First-principles data

| Crystal | Space group | Functional | Remark | Surface energy [J/m2] |
|---|---|---|---|---|
| B1 Cd2 O5 Tl1 (011) | Pbam | DFT-r2SCAN | - | 0.9 |
| Na2 O4 Re1 (112) | I4/mmm | DFT-r2SCAN | perhaps lowered by a distortion | 0.6 |